Si(111), with one Br on each top Si atom, etch step (*Si)3SiBr + HF(g) → (*Si)3SiF + HBr(g) (HF replacing Br), 1.15 nm² cell by HSE06-D3(BJ)//r²SCAN+rVV10 (remark: its k-points omit Γ, so the gap may be too wide) → vacuum-aligned lowest unoccupied level of the product slab, free of gaseous products -4.38 eV